| crystal | symmetry | system | method | remark | result | expt. |
|---|---|---|---|---|---|---|
| Ca8BiSbTe4Br2 | C222 | - | PET-OMat-S (machine-learned potential) | - | volume 32.5 Å³/atom | - |
| antiperovskite tetramanganese nitride | Pm-3m | - | PBEsol | - | elastic constant C44 142.1 GPa; largest spin moment on one atom 3.067 μB; Poisson's ratio (Hill average) 0.233; longitudinal speed of sound in a polycrystal 7.668 km/s; transverse speed of sound in a polycrystal 4.522 km/s; elastic Debye temperature 692.2 K | ordered moment = 3.53 μB (ε, for Mn, 300 K, corner site Mn I (0,0,0), neutron diffraction) |
| Ti7Fe4Co2 | C2/m | under an applied pressure of 12 GPa | PBEsol | - | lattice constant a 8.369 Å; lattice constant b 4.743 Å; lattice constant c 8.529 Å; density 7.035 g/cm³; mean distance to the nearest neighbour 2.401 Å; shortest distance from Fe to its first shell of neighbours 2.317 Å | - |
| AgPAsN | C2 | C2 ordered phase, 50% dissimilar pairs | PBEsol | doubtful: the cells may differ in a second way, such as a distortion that only some of them made, so their differences needn't come from the stated change | density of states within about 0.4 eV of the Fermi level 0.229 states/eV per atom; energy relative to the I212121 order 77.05 meV/atom | - |
| C12H12Br2Cl2CuN2 | P-1 | - | HSE06+D3 | - | magnetic moment 0.03 μB/atom | - |
| PdTe (palladium monotelluride) | P6_3mc | - | PBEsol | - | formation energy -0.10 eV/atom | PdTe (kotulskite, P63/mmc): formation enthalpy = -37.7 kJ/mol (298.15 K) |
| AlBSb2 | R3m | (10-10)-plane biaxial strain: +2.25%, cell clamped out of plane | PBEsol | - | density of states within about 0.2 eV of the Fermi level 0.050 states/eV per atom; energy relative to the unstrained cell 12.29 meV/atom; mean in-plane stress, positive in tension 3.577 GPa | - |
| InGa4Al2N7 | R3m | - | PBEsol | - | volume 11.7 Å³/atom | - |